Computed values

Crystal, Case, Functional, Work function [eV], expt.
bcc Ta(1 1 1), thickness t = 6.7 Å, LDA, 4.05, "work function 4 eV (single crystal, (111) face, linear temperature fit extrapolated to 0 K, thermionic emission)"